DFT results

Calculations on ScInO3 in R3c with r2SCAN yield a theoretical Eg (direct) of 3.50 eV.

Calculations on Zn3GeO5 in P21, monoclinic with r2SCAN yield a theoretical Eg (direct) of 2.11 eV.